Computed values

Task: estimate the r²SCAN+rVV10 result for the band of the symmetric Si-Cl stretch of Cl bonded to Si (mixed with the skeletal bend at SiH bonded to C and two Cl; one mode per cell) at the reacting site after the step SiH2Cl2(g) → SiHCl2* + H* (at the two atoms of one dimer (bare Si and bare C)) on clean, 2×1-reconstructed (001) face of silicon (2.4 nm² supercell) (remark: not checked against measurements; this method's intensities are noisy on Si and Ge, and weak ones by twofold or more; the product may have lower forms).
Answer: I_IR per cell (E ⊥ surface) 16 km/mol

Q: What does rev-vdW-DF2 give for the band of the bend of OH bonded to Si (mixed with the motion of the slab's own bonds; the higher in wavenumber of 2 such; one mode per cell) at the reacting site before the step O-H* + Si(nPr)Cl3 → O-SiCl3* + C3H8 on SiO2(101) (α-cristobalite, 4.9 single silanols/nm²) (1.6 nm² supercell) (remark: not checked against measurements)?
A: The I_IR per cell (E ⊥ surface) is 13 km/mol.